Simulation summary

- gas-phase reaction Al(CH3CH(CH3)O)(CH3)2 → Al(CH3)3 + CH3CHO: CCSD(T)//PBE0-D3(BJ) (remark: the same calculation in ωB97M-V missed its lab check on main-group barriers; the saddle lies below the separated products) activation enthalpy at 298 K (one step) 169.0 kJ/mol
- the gas-phase reaction Te(OiPr)2 → Te(OH)(OiPr) + propene: ωB97M-V//PBE0-D3(BJ) (remark: not checked against measurements) reaction enthalpy at 298 K 69.5 kJ/mol, Gibbs energy of reaction at 298 K and 1 bar 12 kJ/mol, Gibbs energy of reaction at 500 K and 1 bar -28 kJ/mol, Gibbs energy of reaction at 700 K and 1 bar -69 kJ/mol
- Al atom adsorbed on free-standing graphene containing a divacancy with 4 N-for-C substitutions around its edge: RPBE on r2SCAN+rVV10 geometries (remark: the same calculation in r2SCAN+rVV10 missed its lab check) binding energy (at its deepest site, against the free atom, positive if bound) 6.84 eV, energy relative to an adatom on the pristine sheet (at its deepest site) -6.19 eV
- one H2S molecule on free-standing monolayer h-BN with a triangular nine-atom hole (six B and three N) whose 9 rim atoms each carry one H, in its physisorption well: r2SCAN+rVV10 distance of its centre of mass from the sheet's mid-plane 1.85 Å, lateral distance of its centre of mass from the defect's centre 0.95 Å, angle between the line from the molecule's S to the mean of its H and the normal that points away from the sheet 108 degrees, Bader charge of the molecule 0.00 e, shortest distance from the molecule's H to the sheet's N 2.37 Å, shortest distance from the molecule's S to the sheet's H 2.79 Å